DFT results

DD-r²SCANH+SOC gives tetragonal BiGaPt$_{2}$Zr$_{2}$ (space group #122) ((110)-plane biaxial strain: -1%) a computed bandgap of 1.14 eV.